the gas-phase dissociation Ta(NtBu)(NEtMe) → Ta(NEtMe) + NtBu was studied in B2GP-PLYP-D3(BJ)//ωB97X-D3(BJ) (remark: not checked against measurements; spin-contaminated), where its bond dissociation energy (BDE) at 0 K equals 6.32 eV.
the unimolecular decomposition of TaClBr(g) to TaCl(g) and Br(g) was studied in r2SCAN-D4//ωB97X-D3(BJ) (remark: not checked against measurements; includes a large, rough spin-orbit shift; a ground state's spin is unsure), where its bond dissociation energy (BDE) at 0 K equals 4.80 eV.